At the r²SCAN level, La3YIr8 (R3m) shows an intraband plasma frequency of 2.38 eV, an rms electron group velocity at EF of 3.52 ×10⁵ m/s, a ρ0λ product of 31.7 ×10⁻¹⁶ Ω m², a minimum plasma frequency of 2.35 eV, a largest principal value of ωp of 2.40 eV and a resistivity × MFP along the best axis of 31.4 ×10⁻¹⁶ Ω m².
According to r²SCAN, CoNiZn4 (Cmmm) has an intraband plasma frequency of 3.94 eV, an rms electron group velocity at EF of 4.54 ×10⁵ m/s, a ρ0λ product of 15.9 ×10⁻¹⁶ Ω m², a minimum plasma frequency of 2.85 eV, a largest principal value of ωp of 4.56 eV and a resistivity × MFP along the best axis of 12.6 ×10⁻¹⁶ Ω m².
According to r²SCAN, Sr2YScS4 (P2/m) has an intraband plasma frequency of 4.02 eV, an rms electron group velocity at EF of 5.88 ×10⁵ m/s, a ρ0λ product of 18.8 ×10⁻¹⁶ Ω m², a minimum plasma frequency of 3.45 eV, a largest principal value of ωp of 4.36 eV and a resistivity × MFP along the best axis of 16.4 ×10⁻¹⁶ Ω m².
According to r²SCAN, La3IrZn (Fmmm) has an intraband plasma frequency of 2.63 eV, an rms electron group velocity at EF of 2.89 ×10⁵ m/s, a ρ0λ product of 22.6 ×10⁻¹⁶ Ω m², a minimum plasma frequency of 2.39 eV, a largest principal value of ωp of 2.93 eV and a resistivity × MFP along the best axis of 19.7 ×10⁻¹⁶ Ω m².